We ran optB88-vdW on rev-vdW-DF2 geometries on an ordered monolayer of the carboxylic acid C7H5F9O2 (R-COOH → RCOO* + ½ H2, R = 1H,1H,2H,2H-perfluorohexyl) on clean W(110) (3.54 molecules per nm², 1 per cell) (remark: not checked against measurements; noisy by about 0.05 eV) and found that its bare-substrate work function is 5.06 eV.